Calculated properties

NiTi2N3 (C2/m), double counting: fixed, bands: pbesol, kelvin: 600 | PBEsol+DMFT at 600 K with a fixed double counting, paramagnetic | energy gap from paramagnetic DMFT 0.0 eV | DMFT mass enhancement 4.87 | Sommerfeld constant per formula unit calculated within DMFT 58.9 mJ/(mol K²) | maximum single-axis long-lived local moment of the paramagnetic phase from DMFT 0.79 μB | largest DMFT instantaneous local moment m<sub>inst</sub> along the spin quantisation axis 1.35 μB
Sc<sub>3</sub>Ni<sub>4</sub>Pd<sub>8</sub>In (I4/mmm), double counting: fixed, kelvin: 600 | PBEsol+DMFT at 600 K with a fixed double counting, paramagnetic | energy gap from paramagnetic DMFT 0.0 eV | DMFT mass enhancement 1.60 | Sommerfeld constant per formula unit calculated within DMFT 55.4 mJ/(mol K²) | maximum single-axis long-lived local moment of the paramagnetic phase from DMFT 0.30 μB | largest DMFT instantaneous local moment m<sub>inst</sub> along the spin quantisation axis 1.00 μB
Fe<sub>2</sub>Ru<sub>3</sub>Ga (P4/mmm), double counting: fixed, kelvin: 600 | r2SCAN+DMFT at 600 K with a fixed double counting, paramagnetic | energy gap from paramagnetic DMFT 0.0 eV | maximum single-axis long-lived local moment of the paramagnetic phase from DMFT 2.40 μB | largest DMFT instantaneous local moment m<sub>inst</sub> along the spin quantisation axis 2.70 μB
TiVRu<sub>4</sub>Ge<sub>2</sub> (R-3m), double counting: fixed, bands: r2scan, kelvin: 600 | r2SCAN+DMFT at 600 K with a fixed double counting, paramagnetic | energy gap from paramagnetic DMFT 0.0 eV | maximum single-axis long-lived local moment of the paramagnetic phase from DMFT 0.94 μB | largest DMFT instantaneous local moment m<sub>inst</sub> along the spin quantisation axis 1.93 μB